Computed values

Calculations on a two-dimensional structure of Hf$_{3}$S$_{2}$SeTe$_{3}$ (P31m, no. 157) (1 layer) with TM (remark: doubtful: it includes the strain energy of another functional's geometry) yield an E$_{form}$ of -1.2 eV per atom.
Calculations on PdNi$_{4}$ (I4/mmm, no. 139) with MEAM (force field) yield an isotropic shear modulus μ (Hill approximation) of 81.17 GPa, a Young's modulus (Voigt–Reuss–Hill average) of 212.8 GPa, an elastic stiffness c11 of 325.7 GPa, an elastic stiffness c12 of 97.23 GPa, an elastic stiffness c13 of 150.0 GPa and an elastic stiffness c33 of 242.2 GPa.
With DFT-r2SCAN, we obtain for the (11-20) surface of CsYMnBr$_{6}$ (P312, no. 149) (10.5 Å film) a magnetic moment of 0.6 Bohr magnetons per atom.
Calculations on a two-dimensional structure of TaMoSe$_{4}$ (Pm, no. 6) (2 layers) with r²SCAN+D3(BJ) yield an electron work function of 5.6 eV.
With PET-OMat-S (machine-learned potential), we obtain for a neutral missing gallium atom (site 2 of 3) in In$_{3}$Ga$_{3}$P$_{2}$As$_{4}$ (P3m1, no. 156) (48-atom cell, from the pure elements) an E$_{f}$ of 2.8 eV.
With DFT-r2SCAN, we obtain for Cu$_{2}$HfP$_{2}$ (C2/m, no. 12) a density of states within about 0.4 eV of the Fermi energy of 0.129 states/eV per atom.
With DFT-PBEsol, we obtain for Cs$_{2}$LiSb (Cmcm, no. 63) (remark: doubtful) a static dielectric constant ε$_{0}$ of 12.
With MACE-MPA-0 (machine-learned potential), we obtain for a neutral missing aluminum atom in Zr$_{2}$Pd$_{4}$ZnAl (P-3m1, no. 164) (72-atom cell, from the pure elements) an E$_{f}$ of 2.5 eV.
With DD-PBE0, we obtain for Ga4Al2PAs5 (Pm) a theoretical max. energy gap near E$_{F}$ of 1.631 eV and a theoretical energy of the lowest unoccupied state relative to the highest occupied state of 1.631 eV.
With DFT-r2SCAN, we obtain for Nb$_{2}$GaC MAX phase a density of states within about 0.4 eV of the Fermi energy of 0.389 states/eV per atom.
With r²SCAN+SOC, we obtain for an arsenic-for-silicon substitution in SrNiSi$_{2}$ (R-3m, no. 166) (1 in 16) a density of states within about 0.4 eV of the Fermi energy of 0.309 states/eV per atom.
With DFT-HSE06, we obtain for BaAgBi (P-6m2, no. 187) a density of states within about 0.4 eV of the Fermi energy of 0.064 states/eV per atom.